Computed values

Nb₃V (No. 225) was studied in r2SCAN, where its number of electrons in occupied 4d states per Nb atom equals 4.3, its barycentre of the filled part of the Nb 4d band referenced to the Fermi energy equals -1.77 eV, its number of electrons in occupied 3d states per V atom equals 3.8 and its barycentre of the filled part of the V 3d band referenced to the Fermi energy equals -1.42 eV. CsCuZrSe₃ (No. 63) was studied in r2SCAN+rVV10, where its number of electrons in occupied 5p states per Cs atom equals 6.0, its occupied Cs 5p band center relative to the valence band maximum equals -9.02 eV, its number of electrons in occupied 3d states per Cu atom equals 9.7, its occupied Cu 3d band center relative to the valence band maximum equals -2.50 eV, its number of electrons in occupied 4d states per Zr atom equals 2.7 and its number of electrons in occupied 4p states per Se atom equals 4.8.